Calculated properties

BaZn2Ni (No. 166); PBEsol; average volume per atom: 22 Å^3/atom
Hf2Ti3VN6 (No. 164); r2SCAN; average volume per atom: 10 Å^3/atom
V3MoSi2Ge2 (No. 25); r2SCAN; average volume per atom: 14 Å^3/atom
CrZnAl2 (I-4m2); WC; average volume per atom: 13 Å^3/atom
SrAu2Zn2 (No. 69); r2SCAN+rVV10; average volume per atom: 21 Å^3/atom
Mn2FeIn (No. 216); PBEsol (remark: not the ground state); average volume per atom: 14 Å^3/atom
W4Se3STe4 (No. 8); rVV10; average volume per atom: 24 Å^3/atom
Ca2AuCuP2 (No. 187); PBEsol; average volume per atom: 19 Å^3/atom